Simulation summary

DFT (PBEsol) gives a 2-atom molybdenum nucleus on the clean monoclinic HfO2(-111) surface (most stable structure located, not reacted with the substrate) (remark: the same calculation in r2SCAN+rVV10 missed its lab check; rests on an intact structure that is metastable against reacting with the surface) a binding energy per atom against isolated adatoms (positive if bound) of 2.32 eV and an energy to detach one atom as an isolated adatom of 4.64 eV.
r²SCAN+rVV10 gives adsorbed Cu cluster of size n = 6 on Mo(110) (most stable structure located, not reacted with the substrate) (remark: this method missed its lab check) a binding energy per atom against isolated adatoms (positive if bound) of 0.33 eV, an energy to detach one atom as an isolated adatom of 0.48 eV, an energy per atom relative to the bulk metal of 0.05 eV, a binding energy per atom against free atoms (positive if bound) of 4.08 eV, an energy to split into adsorbed clusters of 4 and 2 atoms of 0.62 eV and an energy to split into adsorbed clusters of 3 and 3 atoms of 0.75 eV.
DFT (PBEsol) gives adsorbed Bi cluster of size n = 6 on Ru(0001) (most stable structure located, not reacted with the substrate) (remark: the same calculation in r2SCAN+rVV10 missed its lab check; a larger cell may hold a lower, longer shape) a binding energy per atom against isolated adatoms (positive if bound) of 0.00 eV, an energy to detach one atom as an isolated adatom of -0.23 eV, a binding energy per atom against free atoms (positive if bound) of 4.57 eV, an energy to split into adsorbed clusters of 4 and 2 atoms of -0.39 eV and an energy to split into adsorbed clusters of 3 and 3 atoms of -0.48 eV.
DFT (PBEsol) predicts that the Ru_n cluster (n = 3) on Si(100)-(2×1) precovered with one OH + H pair per dimer, all OH on a single side of the dimer row (lowest energy found, reactions with the surface allowed) (remark: the same calculation in r2SCAN+rVV10 missed its lab check; an atom lies within the surface; it reacts with the surface, and a lower structure may well be missing) has a binding energy per atom against isolated adatoms (positive if bound) of 0.34 eV, an energy per atom relative to the bulk metal of 1.00 eV and a binding energy per atom against free atoms (positive if bound) of 6.77 eV.
HSE06+D3(BJ)//r²SCAN+rVV10 predicts that a supported Co_4 cluster on bare GaN(10-10) (most stable structure located, not reacted with the substrate) (remark: the same calculation in r2SCAN+rVV10 missed its lab check; the program warned about an electronic state; the flat form isn't level) has a binding energy per atom against isolated adatoms (positive if bound) of 0.33 eV, a binding energy per atom against free atoms (positive if bound) of 2.71 eV and an energy to split into adsorbed clusters of 2 and 2 atoms of 1.23 eV.
rev-vdW-DF2 gives a cluster of 5 Ru atoms on a single layer of 1T-PtSe2 (most stable structure located, not reacted with the substrate) (remark: the same calculation in r2SCAN+rVV10 missed its lab check; rests on an intact structure that is metastable against reacting with the surface) a binding energy per atom against isolated adatoms (positive if bound) of 1.00 eV, an energy to detach one atom as an isolated adatom of 1.46 eV, an energy per atom relative to the bulk metal of 2.66 eV and a binding energy per atom against free atoms (positive if bound) of 4.50 eV.
rev-vdW-DF2 predicts that a 5-atom W cluster on monolayer WSe2 (lowest form found, unreacted with the surface) (remark: the same calculation in r2SCAN+rVV10 missed its lab check; rests on an intact structure that is metastable against reacting with the surface) has a binding energy per atom against isolated adatoms (positive if bound) of 3.85 eV, an energy to detach one atom as an isolated adatom of 5.07 eV and an energy to split into adsorbed clusters of 3 and 2 atoms of 6.23 eV.
r²SCAN+rVV10 predicts that Re_4/graphene (most stable structure located, not reacted with the substrate) (remark: this method missed its lab check) has a binding energy per atom against isolated adatoms (positive if bound) of 3.35 eV, an energy to detach one atom as an isolated adatom of 4.85 eV, an energy per atom relative to the bulk metal of 4.39 eV, a binding energy per atom against free atoms (positive if bound) of 3.57 eV and an energy to split into adsorbed clusters of 2 and 2 atoms of 4.19 eV.
r²SCAN+rVV10 predicts that adsorbed In cluster of size n = 6 on Ta(110) (most stable structure located, not reacted with the substrate) (remark: this method missed its lab check; a larger cell may hold a lower, longer shape) has a binding energy per atom against isolated adatoms (positive if bound) of 0.27 eV, an energy to detach one atom as an isolated adatom of 0.40 eV, a binding energy per atom against free atoms (positive if bound) of 3.45 eV, an energy to split into adsorbed clusters of 4 and 2 atoms of 0.60 eV and an energy to split into adsorbed clusters of 3 and 3 atoms of 0.59 eV.
r²SCAN+rVV10 predicts that adsorbed Cu cluster of size n = 4 on Al(111) (most stable structure located, not reacted with the substrate) (remark: this method missed its lab check) has a binding energy per atom against isolated adatoms (positive if bound) of 0.49 eV, an energy to detach one atom as an isolated adatom of 0.67 eV, an energy per atom relative to the bulk metal of 0.57 eV, a binding energy per atom against free atoms (positive if bound) of 3.57 eV and an energy to split into adsorbed clusters of 2 and 2 atoms of 0.99 eV.
HSE06+D3(BJ)//r²SCAN+rVV10 predicts that an adsorbed cobalt cluster of 6 atoms on single-layer WS2 (most stable structure located, not reacted with the substrate) (remark: the same calculation in r2SCAN+rVV10 missed its lab check; rests on an intact structure that is metastable against reacting with the surface) has a binding energy per atom against isolated adatoms (positive if bound) of 0.89 eV, a binding energy per atom against free atoms (positive if bound) of 2.10 eV and an energy to split into adsorbed clusters of 4 and 2 atoms of 2.41 eV.
r²SCAN+rVV10 gives a supported Mn_5 cluster on bare AlN(10-10) (most stable structure located, not reacted with the substrate) (remark: this method missed its lab check) a binding energy per atom against isolated adatoms (positive if bound) of 0.50 eV, an energy to detach one atom as an isolated adatom of 1.17 eV, a binding energy per atom against free atoms (positive if bound) of 2.77 eV and an energy to split into adsorbed clusters of 3 and 2 atoms of 1.44 eV.
r²SCAN+rVV10 gives a 2-atom Co cluster on Cu(100) (lowest form found, unreacted with the surface) (remark: this method missed its lab check) a binding energy per atom against isolated adatoms (positive if bound) of 0.22 eV, an energy to detach one atom as an isolated adatom of 0.43 eV and a binding energy per atom against free atoms (positive if bound) of 3.62 eV.
DFT (PBEsol) gives Cu_2 on β-Mo2N-structured tetragonal W2N(001), bare surface (most stable structure located, not reacted with the substrate) (remark: the same calculation in r2SCAN+rVV10 missed its lab check; the surface is metastable, as it has a lower form) a binding energy per atom against isolated adatoms (positive if bound) of -0.33 eV, an energy to detach one atom as an isolated adatom of -0.66 eV, an energy per atom relative to the bulk metal of 0.50 eV and a binding energy per atom against free atoms (positive if bound) of 3.58 eV.
DFT (PBEsol) gives a cluster of 4 Cu atoms on a 1L h-BN sheet (most stable structure located, not reacted with the substrate) (remark: the same calculation in r2SCAN+rVV10 missed its lab check) a binding energy per atom against isolated adatoms (positive if bound) of 1.57 eV, an energy to detach one atom as an isolated adatom of 2.47 eV, an energy per atom relative to the bulk metal of 2.03 eV, a binding energy per atom against free atoms (positive if bound) of 2.04 eV and an energy to split into adsorbed clusters of 2 and 2 atoms of 1.43 eV.
RPBE gives a 5-atom Cu cluster on Ag(111) (lowest form found, unreacted with the surface) (remark: the same calculation in r2SCAN+rVV10 missed its lab check) a binding energy per atom against isolated adatoms (positive if bound) of 0.36 eV, an energy to detach one atom as an isolated adatom of 0.55 eV, an energy per atom relative to the bulk metal of 0.73 eV, a binding energy per atom against free atoms (positive if bound) of 2.30 eV and an energy to split into adsorbed clusters of 3 and 2 atoms of 0.92 eV.
rev-vdW-DF2 predicts that a 6-atom Al cluster on bare α-Al2O3(0001) (lowest form found, unreacted with the surface) (remark: the same calculation in r2SCAN+rVV10 missed its lab check; a cluster changed between flat and heaped in this method; the flat form isn't level) has a binding energy per atom against isolated adatoms (positive if bound) of 0.39 eV, an energy to detach one atom as an isolated adatom of 0.47 eV, an energy per atom relative to the bulk metal of 0.33 eV, a binding energy per atom against free atoms (positive if bound) of 3.02 eV, an energy to split into adsorbed clusters of 4 and 2 atoms of 1.16 eV and an energy to split into adsorbed clusters of 3 and 3 atoms of 1.22 eV.
DFT (PBEsol) predicts that a supported Rh_6 cluster on bare TiC(100) (most stable structure located, not reacted with the substrate) (remark: the same calculation in r2SCAN+rVV10 missed its lab check; a larger cell may hold a lower, longer shape) has a binding energy per atom against isolated adatoms (positive if bound) of 0.78 eV, an energy per atom relative to the bulk metal of 0.83 eV and a binding energy per atom against free atoms (positive if bound) of 5.85 eV.
RPBE predicts that a 6-atom Ru cluster on TiN(111), with a full layer of NH in the places of the next N (lowest form found, unreacted with the surface) (remark: the same calculation in r2SCAN+rVV10 missed its lab check; rests on an intact structure that is metastable against reacting with the surface; an idealized termination) has a binding energy per atom against isolated adatoms (positive if bound) of 1.03 eV, an energy to detach one atom as an isolated adatom of 2.12 eV, an energy per atom relative to the bulk metal of 2.47 eV, a binding energy per atom against free atoms (positive if bound) of 3.50 eV, an energy to split into adsorbed clusters of 4 and 2 atoms of 3.56 eV and an energy to split into adsorbed clusters of 3 and 3 atoms of 3.96 eV.
r²SCAN+rVV10 predicts that a supported Al_4 cluster on bare θ-TaN(0001), Ta-terminated (most stable structure located, not reacted with the substrate) (remark: this method missed its lab check; a larger cell may hold a lower, longer shape; the program warned about an electronic state; the slab's magnetism may be an artefact) has a binding energy per atom against isolated adatoms (positive if bound) of 0.32 eV, an energy to detach one atom as an isolated adatom of 0.36 eV, an energy per atom relative to the bulk metal of -0.76 eV, a binding energy per atom against free atoms (positive if bound) of 4.50 eV and an energy to split into adsorbed clusters of 2 and 2 atoms of 1.01 eV.
DFT (PBEsol) predicts that an adsorbed molybdenum cluster of 5 atoms on single-layer MoS2 (most stable structure located, not reacted with the substrate) (remark: the same calculation in r2SCAN+rVV10 missed its lab check; rests on an intact structure that is metastable against reacting with the surface) has a binding energy per atom against isolated adatoms (positive if bound) of 2.43 eV, an energy to detach one atom as an isolated adatom of 3.30 eV, an energy per atom relative to the bulk metal of 2.71 eV, a binding energy per atom against free atoms (positive if bound) of 4.41 eV and an energy to split into adsorbed clusters of 3 and 2 atoms of 4.63 eV.
DFT (PBEsol) gives Al_4 adsorbed on F-covered α-cristobalite SiO2(101) (4.9 F/nm²) (most stable structure located, not reacted with the substrate) (remark: the same calculation in r2SCAN+rVV10 missed its lab check; rests on an intact structure that is metastable against reacting with the surface) a binding energy per atom against isolated adatoms (positive if bound) of 1.60 eV, an energy to detach one atom as an isolated adatom of 2.28 eV, an energy per atom relative to the bulk metal of 2.05 eV, a binding energy per atom against free atoms (positive if bound) of 1.76 eV and an energy to split into adsorbed clusters of 2 and 2 atoms of 3.28 eV.
DFT (PBEsol) gives a 2-atom Rh cluster on bare TaC(100) (lowest form found, unreacted with the surface) (remark: the same calculation in r2SCAN+rVV10 missed its lab check) a binding energy per atom against isolated adatoms (positive if bound) of 0.33 eV, an energy to detach one atom as an isolated adatom of 0.66 eV, an energy per atom relative to the bulk metal of 0.75 eV and a binding energy per atom against free atoms (positive if bound) of 5.93 eV.
rev-vdW-DF2 predicts that a 2-atom Mo cluster on bare bixbyite In2O3(111) (lowest form found, including any reaction with the surface) (remark: the same calculation in r2SCAN+rVV10 missed its lab check; it reacts with the surface, and a lower structure may well be missing) has a binding energy per atom against isolated adatoms (positive if bound) of -0.40 eV, an energy per atom relative to the bulk metal of 0.88 eV and a binding energy per atom against free atoms (positive if bound) of 5.88 eV.